First-principles data

## gas-phase reaction Zn(iPr-fmd)2 → Zn(iPr-fmd) + iPr-fmd, iPr-fmd: N,N'-diisopropylformamidinato
a collision-limit estimate on r2SCAN-D4//PBE0-D3(BJ) results
remark: not checked against measurements
upper-limit estimate of log10(k$_∞$ / s⁻¹) at T = 200 °C: -17.2
upper-limit estimate of log10(k$_∞$ / s⁻¹) at T = 300 °C: -10.4
upper-limit estimate of log10(k$_∞$ / s⁻¹) at T = 400 °C: -5.6

## gas-phase reaction LaCp3(py) → LaCp3 + pyridine, py: pyridine
a collision-limit estimate on r2SCAN-D4//PBE0-D3(BJ) results
remark: not checked against measurements
upper-limit estimate of log10(k$_∞$ / s⁻¹) at T = 200 °C: 9.7
upper-limit estimate of log10(k$_∞$ / s⁻¹) at T = 300 °C: 11.2
upper-limit estimate of log10(k$_∞$ / s⁻¹) at T = 400 °C: 12.3